According to transition-state theory on HSE06-D3(BJ)//r2SCAN+rVV10 with a CCSD(T) cluster correction, the reaction O-Ti(OMe)3* + H2O → O-Ti(OH)(OMe)2* + MeOH (co-reactant's ligand exchange; following O-H* + Ti(OMe)4 → O-Ti(OMe)3* + MeOH; the grafted Ti is bonded to one O and one OH of the surface) on α-cristobalite SiO2(101) with 4.9 single silanols per nm² (1.63 nm² cell) (remark: r2SCAN+rVV10 missed its lab check on barriers; the products lie above the transition state) has a log10 of the reaction rate per free site (s⁻¹) from the gas phase at 1 Torr and 200 °C of 4.5, a log10 of the reaction rate per free site (s⁻¹) from the gas phase at 1 Torr and 300 °C of 4.0, a log10 of the reaction rate per free site (s⁻¹) from the gas phase at 1 Torr and 400 °C of 3.6, a log10(k/s⁻¹) from the adsorbed state at 100 °C of 7.3, a log10(k/s⁻¹) from the adsorbed state at 200 °C of 8.3 and a log10(k/s⁻¹) from the adsorbed state at 300 °C of 8.9.